Calculated properties

HSE06 gives a regular Si atom (as a self-trapping site) near the interface of SiO2 on Si3N4 (0.8 Å into the amorphous SiO2 from interface 2, at a site bonded to 1 N + 3 O, Fermi level at the VBM of amorphous Si3N4) (remark: one site in one model; not checked against measurements) an E_f(q = 0) relative to the neutral as-built site of 0.00 eV and an E_f(q = -1) relative to the neutral as-built site of 4.67 eV. HISS gives a regular O atom (as a self-trapping site) near the interface of amorphous HfO2 on amorphous InGaZn4O7 (3.6 Å into the amorphous HfO2 from interface 2, at a site bonded to 3 Hf, Fermi level at the VBM of amorphous InGaZn4O7) (remark: one site in one model; not checked against measurements) an E_f(q = +1) relative to the neutral as-built site of -1.51 eV and an E_f(q = 0) relative to the neutral as-built site of 0.01 eV. r²SCAN gives a regular Hf atom (as a self-trapping site) near the interface of HfO2/SiO2 on Si0.75Ge0.25(001) strained to Si (0.7 Å into the amorphous SiO2 from interface 2, the first interface of SiO2 with HfO2, at a site bonded to 5 O, Fermi level at the VBM of Si0.75Ge0.25) (remark: one site in one model; not checked against measurements) an E_f(q = 0) relative to the neutral as-built site of 0.00 eV and an E_f(q = -1) relative to the neutral as-built site of 1.12 eV.